First-principles data

1. BaHfP2O8 [C2/m], +1.5% uniaxial strain along [001], other dimensions held: DFT (r2SCAN) strain energy 1.172 meV atom⁻¹, uniaxial stress (+ tensile, − compressive) 1.655 GPa